Within r2SCAN + spin-orbit coupling, RuPSe (space group P21/c, #14) is found to have a valence-band spin splitting Δv of 0.00 meV, an α (VB spin splitting) of 0.00 eV Å, a conduction-band spin splitting of 0.00 meV and a conduction-band spin-splitting coefficient α of 0.00 eV Å.
Cs3KAu4 (space group Pmmm, #47) was studied in r2SCAN + spin-orbit coupling, where its valence-band spin splitting Δv equals 0.00 meV, its α (VB spin splitting) equals 0.00 eV Å, its conduction-band spin splitting equals 0.00 meV and its conduction-band spin-splitting coefficient α equals 0.00 eV Å.
LiIn(IO3)4 (space group P-1, #2) was studied in r2SCAN + spin-orbit coupling, where its valence-band spin splitting Δv equals 0.00 meV, its α (VB spin splitting) equals 0.00 eV Å, its conduction-band spin splitting equals 0.00 meV and its conduction-band spin-splitting coefficient α equals 0.00 eV Å.
Within r2SCAN + spin-orbit coupling, double perovskite Cs2AgInBr6 is found to have a valence-band spin splitting Δv of 0.00 meV, an α (VB spin splitting) of 0.00 eV Å, a conduction-band spin splitting of 0.00 meV and a conduction-band spin-splitting coefficient α of 0.00 eV Å.
Within r2SCAN + spin-orbit coupling, RbAgThCl6 (space group P-31c, #163) is found to have a valence-band spin splitting Δv of 0.00 meV, an α (VB spin splitting) of 0.00 eV Å, a conduction-band spin splitting of 0.00 meV and a conduction-band spin-splitting coefficient α of 0.00 eV Å.
Within r2SCAN + spin-orbit coupling, YAuS2 (space group R-3m, #166) is found to have a valence-band spin splitting Δv of 0.00 meV, an α (VB spin splitting) of 0.00 eV Å, a conduction-band spin splitting of 0.00 meV and a conduction-band spin-splitting coefficient α of 0.00 eV Å.
Within r2SCAN + spin-orbit coupling, Rb2SnIBr5 (space group I4mm, #107) is found to have a valence-band spin splitting Δv of 0.00 meV, an α (VB spin splitting) of 0.06 eV Å, a conduction-band spin splitting of 0.00 meV and a conduction-band spin-splitting coefficient α of 0.12 eV Å.
Cs2RbMgF5 (space group Immm, #71) was studied in r2SCAN + spin-orbit coupling, where its valence-band spin splitting Δv equals 0.00 meV, its α (VB spin splitting) equals 0.00 eV Å, its conduction-band spin splitting equals 0.00 meV and its conduction-band spin-splitting coefficient α equals 0.00 eV Å.
C17H15ClO3S (space group P-1, #2) was studied in r2SCAN + spin-orbit coupling, where its valence-band spin splitting Δv equals 0.00 meV, its α (VB spin splitting) equals 0.00 eV Å, its conduction-band spin splitting equals 0.00 meV and its conduction-band spin-splitting coefficient α equals 0.00 eV Å.
(H5O2)2(SO4) (space group P-421c) was studied in r2SCAN + spin-orbit coupling, where its valence-band spin splitting Δv equals 0.00 meV and its conduction-band spin splitting equals 0.00 meV.
BaSrGa4O8 (space group Imm2) was studied in r2SCAN + spin-orbit coupling, where its valence-band spin splitting Δv equals 0.00 meV and its conduction-band spin splitting equals 0.00 meV.
Within r2SCAN + spin-orbit coupling, Ag8SiS6 (space group Pna21) is found to have a valence-band spin splitting Δv of 0.00 meV, an α (VB spin splitting) of 0.09 eV Å and a conduction-band spin splitting of 0.00 meV.